Calculated properties

wurtzite GaN (P63mc), Cd on Ga's site next to Si on Ga's site, charge 0 / r²SCAN (remark: such values missed their lab check, which had only other elements) / mean initial-state Ga 2p binding energy shift of 2 atoms at 2.7 Å from the defect centre, relative to the pristine crystal: 0.08 eV / mean initial-state Ga 2p binding energy shift of 4 atoms at 4.2 Å from the defect centre, relative to the pristine crystal: 0.25 eV / Ga 2p binding energy shift relative to defect-free bulk in the initial-state approximation (single atom 4.8 Å from the defect centre): 0.19 eV
zinc-blende GaP (F-43m), antisite Ga on the P sublattice, q = -2 / r²SCAN (remark: such values missed their lab check, which had only other elements; one k-point can split like atoms by about 0.3 eV) / Ga 2p binding energy shift relative to defect-free bulk in the initial-state approximation (single atom 0.0 Å from the defect centre): -2.81 eV / mean initial-state Ga 2p binding energy shift of 4 atoms at 2.3 Å from the defect centre, relative to the pristine crystal: -1.40 eV / mean initial-state P 2p binding energy shift of 11 atoms at 3.9 Å from the defect centre, relative to the pristine crystal: -0.65 eV